Calculated properties

B3LYP-D4/C-PCM with 12 explicit outer waters predicts that [Ru(C2H4NO2)(OH)(H2O)3]⁰(aq) (octahedral, singlet, ligand bound by 1 amine N and 1 carboxyl O; ligand, in any protonation state: glycinate) has an average distance from ruthenium to the coordinated carboxyl oxygen of 2.081 Å, a mean length of the Ru–N bonds to the ligand's amine donors of 2.097 Å, a mean Ru–O(hydroxido) bond length of 2.115 Å, an average Ru–OH₂ bond length of 2.203 Å, a no. of H-bonds donated to outer H₂O of 8 and a hydrogen-bond number N_HB (donor: outer waters, acceptor: solute) of 7.

DD-PBE0 on HSE06 geometries predicts that a complex of a Ga-for-Zr substitution and a F-for-O substitution in m-zirconia (charge +1, spin 1/2, on the O site with 3 Zr at a mean 2.09 Å, about C1 symmetry, nucleus: Ga with 5 O at 1.90 to 2.12 Å, part of the defect, 2.12 Å from the atom with the most spin) (remark: a lower, rearranged state exists; the isotropic part lacks core polarization) has a gallium-69 contact hyperfine constant of -53.1 MHz and a ⁶⁹Ga anisotropic hyperfine parameter b (A∥ = a + 2b) of -0.79 MHz.

DD-r2SCAN gives a Sb-for-N substitution in wurtzite aluminum nitride (P6_3mc, No. 186) (total magnetic moment 2 μB for q = +2 and 1 μB for q = +1) (remark: the spin is unsure; such values missed their lab check) a classical (Franck-Condon) emission energy for radiative electron capture at charge +2 of 4.09 eV, an E_abs for electron photoemission to the conduction band from q = +1 (vertical) of 5.45 eV, a vertical optical emission energy, defect to valence band, charge +1 before capture of 1.19 eV and an E_abs for hole photoemission to the valence band from q = +2 (vertical) of 2.56 eV.

HSE06 hybrid DFT gives a Pt-for-Si substitution in 3C-silicon carbide (3C polytype, charge +1, spin 1/2, about C1 symmetry, nucleus: C with 3 Si at 1.86 to 1.91 Å and 1 Pt at 2.02 Å, 2.02 Å from the atom with the most spin) a principal ¹³C hyperfine coupling constant of smallest magnitude of 0.07 MHz, an intermediate-magnitude principal value of the ¹³C hyperfine tensor of 1.80 MHz, a largest-magnitude principal value of the ¹³C hyperfine tensor of 37.6 MHz and a core-polarization contribution to the ¹³C isotropic hyperfine coupling constant of -12.7 MHz.